Relaxed structures from a DFT study of the etch step (*Ge)2(*GeH)Si(OH) + HF(g) + H2O(g) → (*Ge)2SiF(OH) + *GeH2 + H2O(g) (HF breaking the Si-Ge dimer bond, with H2O as the proton's relay) on Si0.5Ge0.5(100), with OH on each dimer's Si and H on its Ge, on alternate sides of the row

They can include metastable forms, forms that only their symmetry keeps from distorting, and reference structures, such as a clean host or a free molecule. Many lattices were held, and may come from another functional. Learned potentials proposed many of the starting structures, and made any amorphous part.

A slab (1 F, 28 Ge, 25 H, 4 O and 28 Si atoms), relaxed in r2SCAN+rVV10 with the first 32 atoms held:
86
Lattice="11.0667 0 0 0 11.0667 0 0 0 27.5" pbc="T T F"
H 3.598 0.842 6.015
H 9.121 0.841 6.005
H 4.704 1.916 6.021
H 10.257 1.954 6.036
H 0.807 3.582 6.037
H 6.372 3.599 6.017
H 1.93 4.685 6.029
H 7.483 4.721 6.046
H 9.133 6.326 6.044
H 3.584 6.371 6
H 4.724 7.489 6.036
H 10.237 7.505 6.044
H 0.831 9.102 6.049
H 6.342 9.119 6.042
H 1.928 10.234 6.017
H 7.467 10.225 6.018
Ge 2.767 0 6.959
Ge 8.3 0 6.959
Si 0 2.767 6.959
Ge 5.533 2.767 6.959
Ge 2.767 5.533 6.959
Si 8.3 5.533 6.959
Si 0 8.3 6.959
Si 5.533 8.3 6.959
Si 1.383 1.383 8.343
Ge 6.917 1.383 8.343
Si 4.15 4.15 8.343
Ge 9.683 4.15 8.343
Si 1.383 6.917 8.343
Si 6.917 6.917 8.343
Ge 4.15 9.683 8.343
Ge 9.683 9.683 8.343
Si 2.724 2.809 9.672
Si 0.056 5.513 9.706
Ge 5.551 5.522 9.725
Ge 2.736 8.282 9.747
Si 8.254 8.305 9.69
Si 5.548 11.049 9.718
Ge 0.009 0.023 9.761
Ge 8.326 2.759 9.791
Ge 4.115 1.388 10.993
Ge 9.664 6.901 10.992
Si 1.371 4.126 11.132
Si 6.954 4.185 11.114
Si 1.372 9.674 11.108
Si 9.722 1.397 11.184
Ge 4.16 6.91 11.183
Ge 6.904 9.668 11.174
Ge 5.537 2.777 12.391
Si 8.317 5.579 12.427
Ge 11.012 8.284 12.448
Si 2.77 11.042 12.366
Si 0.038 2.732 12.537
Ge 8.357 0.025 12.603
Ge 2.753 5.494 12.596
Si 5.51 8.285 12.608
Si 1.453 1.282 13.81
Ge 9.655 4.172 13.847
Si 4.095 9.758 13.833
Ge 6.835 1.415 13.946
Si 6.945 6.863 13.86
Si 9.751 9.665 13.939
Ge 4.216 4.083 13.975
Ge 1.34 6.972 13.954
Si 4.987 0.443 15.127
Ge 3.257 2.16 15.14
Si 6.053 5.08 15.15
Ge 2.279 8.89 15.141
Si 0.503 10.609 15.1
Ge 7.776 3.311 15.167
Si 0.039 5.456 15.229
Ge 8.132 8.454 15.213
H 7.049 9.521 15.507
O 1.127 4.509 16.011
F 10.208 6.185 16.35
H 0.814 3.736 16.492
H 2.857 2.426 16.611
H 8.192 2.982 16.623
H 8.575 7.956 16.587
H 2.675 8.564 16.6
O 0.047 11.06 16.635
O 5.247 0.091 16.726
O 5.594 5.505 16.685
H 5.931 10.502 16.906
H 0.758 0.148 17.264
H 6.289 5.801 17.28

A slab (1 F, 28 Ge, 25 H, 4 O and 28 Si atoms), relaxed in r2SCAN+rVV10 with the first 32 atoms held:
86
Lattice="11.0667 0 0 0 11.0667 0 0 0 27.5" pbc="T T F"
H 3.598 0.842 6.015
H 9.121 0.841 6.005
H 4.704 1.916 6.021
H 10.257 1.954 6.036
H 0.807 3.582 6.037
H 6.372 3.599 6.017
H 1.93 4.685 6.029
H 7.483 4.721 6.046
H 9.133 6.326 6.044
H 3.584 6.371 6
H 4.724 7.489 6.036
H 10.237 7.505 6.044
H 0.831 9.102 6.049
H 6.342 9.119 6.042
H 1.928 10.234 6.017
H 7.467 10.225 6.018
Ge 2.767 0 6.959
Ge 8.3 0 6.959
Si 0 2.767 6.959
Ge 5.533 2.767 6.959
Ge 2.767 5.533 6.959
Si 8.3 5.533 6.959
Si 0 8.3 6.959
Si 5.533 8.3 6.959
Si 1.383 1.383 8.343
Ge 6.917 1.383 8.343
Si 4.15 4.15 8.343
Ge 9.683 4.15 8.343
Si 1.383 6.917 8.343
Si 6.917 6.917 8.343
Ge 4.15 9.683 8.343
Ge 9.683 9.683 8.343
Si 2.722 2.809 9.671
Si 0.053 5.514 9.707
Ge 5.554 5.523 9.726
Ge 2.735 8.283 9.745
Si 8.253 8.305 9.693
Si 5.55 11.047 9.718
Ge 0.006 0.026 9.763
Ge 8.326 2.761 9.791
Ge 4.114 1.387 10.987
Ge 9.662 6.9 10.997
Si 1.368 4.126 11.131
Si 6.964 4.192 11.118
Si 1.367 9.672 11.108
Si 9.719 1.401 11.186
Ge 4.162 6.916 11.178
Ge 6.906 9.67 11.178
Ge 5.546 2.772 12.378
Si 8.324 5.581 12.446
Si 2.769 11.04 12.36
Si 0.032 2.738 12.541
Ge 11.009 8.282 12.453
Ge 8.359 0.028 12.608
Ge 2.751 5.5 12.584
Si 5.511 8.284 12.61
Si 1.443 1.274 13.8
Si 4.092 9.76 13.832
Ge 6.843 1.432 13.949
Ge 4.233 4.094 13.949
Ge 9.67 4.179 13.876
Si 6.941 6.866 13.875
Si 9.744 9.657 13.946
Ge 1.337 6.961 13.957
Si 5 0.442 15.122
Ge 3.268 2.156 15.1
Ge 2.274 8.891 15.137
Si 0.49 10.611 15.105
Ge 7.789 3.31 15.193
Si 6.071 5.069 15.167
Ge 8.096 8.484 15.22
Si 0.022 5.486 15.284
H 7.005 9.569 15.42
H 1.565 3.963 16.013
O 0.907 4.593 16.329
F 10.16 6.331 16.278
H 2.833 2.483 16.558
H 8.19 2.962 16.642
H 8.483 8.043 16.625
H 2.69 8.552 16.59
O 0.007 11.064 16.622
O 5.239 0.115 16.727
O 5.746 5.433 16.748
H 4.987 5.994 16.933
H 5.958 10.575 16.935
H 0.634 0.484 17.165

A slab (1 F, 28 Ge, 27 H, 5 O and 28 Si atoms), relaxed in r2SCAN+rVV10 with the first 32 atoms held:
89
Lattice="11.0667 0 0 0 11.0667 0 0 0 27.5" pbc="T T F"
H 3.598 0.842 6.015
H 9.121 0.841 6.005
H 4.704 1.916 6.021
H 10.257 1.954 6.036
H 0.807 3.582 6.037
H 6.372 3.599 6.017
H 1.93 4.685 6.029
H 7.483 4.721 6.046
H 9.133 6.326 6.044
H 3.584 6.371 6
H 4.724 7.489 6.036
H 10.237 7.505 6.044
H 0.831 9.102 6.049
H 6.342 9.119 6.042
H 1.928 10.234 6.017
H 7.467 10.225 6.018
Ge 2.767 0 6.959
Ge 8.3 0 6.959
Si 0 2.767 6.959
Ge 5.533 2.767 6.959
Ge 2.767 5.533 6.959
Si 8.3 5.533 6.959
Si 0 8.3 6.959
Si 5.533 8.3 6.959
Si 1.383 1.383 8.343
Ge 6.917 1.383 8.343
Si 4.15 4.15 8.343
Ge 9.683 4.15 8.343
Si 1.383 6.917 8.343
Si 6.917 6.917 8.343
Ge 4.15 9.683 8.343
Ge 9.683 9.683 8.343
Si 2.72 2.814 9.672
Si 0.049 5.519 9.703
Ge 5.546 5.52 9.729
Ge 2.758 8.274 9.748
Si 8.253 8.302 9.689
Si 5.545 11.05 9.715
Ge 11.064 0.046 9.762
Ge 8.334 2.738 9.795
Ge 4.115 1.392 10.986
Ge 9.657 6.9 10.995
Si 1.363 4.137 11.129
Si 6.944 4.154 11.091
Si 1.393 9.7 11.057
Si 9.717 1.396 11.238
Ge 4.173 6.906 11.224
Ge 6.897 9.666 11.169
Si 2.761 11.06 12.35
Ge 5.532 2.763 12.397
Si 8.29 5.537 12.392
Ge 11.044 8.331 12.372
Si 0.037 2.778 12.571
Ge 2.732 5.49 12.619
Si 5.543 8.291 12.648
Ge 8.33 11.051 12.637
Si 1.444 1.3 13.8
Si 4.064 9.754 13.813
Ge 9.661 4.236 13.894
Si 6.99 6.832 13.873
Ge 1.297 6.997 13.925
Si 9.745 9.596 13.923
Ge 6.836 1.415 13.969
Ge 4.213 4.075 13.976
Si 0.444 10.641 15.05
Si 4.984 0.394 15.109
Si 6.065 5.062 15.149
Ge 2.208 8.937 15.102
Ge 3.252 2.148 15.155
Ge 7.79 3.314 15.182
Si 10.587 6.042 15.187
Ge 8.812 7.753 15.155
O 11.033 0.023 16.574
H 2.813 2.465 16.609
H 8.176 2.97 16.64
H 8.377 8.144 16.581
H 2.541 8.699 16.587
O 5.306 10.781 16.613
O 5.71 5.497 16.711
O 11.048 5.605 16.711
H 4.765 5.472 16.943
H 0.872 5.862 16.983
H 0.55 0.618 17.056
H 5.784 0.259 17.247
H 4.962 8.929 17.196
F 3.159 6.299 17.267
H 5.634 7.514 17.29
H 3.725 7.102 17.392
O 4.882 8.044 17.595
